Simulation summary

At the r2SCAN level, La3Ta2O2N5 (I4/mmm, #139) shows a distance to the convex hull of 24 meV/atom, an E_coh of 6.92 eV per atom, a mass per unit volume of 8.55 g/cc and a spin-orbit-corrected formation energy per atom of -2.145 eV per atom.